Computed values

formula	space group	system	functional	density of states within about 0.4 eV of the Fermi level [states/eV per atom]	energy relative to the unstrained cell [meV/atom]	uniaxial stress, positive in tension [GPa]
WMo2TiSe8	P3m1	+1.2% uniaxial strain along [11-20]	HSE06+D3(BJ)	0.084	1.535	2.128